DFT results

Calculations on tetragonal SiS2 (I-42d) with r2SCAN+D3(BJ) yield a calculated E_gap of 3.37 eV.